Calculated properties

Compound  Symmetry  Method  Result
CaSb2Te4  R-3m  r2SCAN+rVV10  mean atomic volume 32.9 Å³ per atom
NiWO<sub>4</sub> (nickel tungstate)  P2<sub>1</sub>/c  r2SCAN+U  minimum W–O interatomic distance 1.85 Å; minimum Ni–O interatomic distance 2.03 Å
K<sub>3</sub>ZnCl<sub>5</sub>  I4/mcm  r2SCAN+rVV10  average Bader volume per K atom 20.8 Å^3; average Bader volume per Zn atom 12.1 Å^3; average Bader volume per Cl atom 32.9 Å^3
Sr<sub>2</sub>TeSe  R3m  r2SCAN+rVV10  energy offset between the first and second valence bands 0.00 eV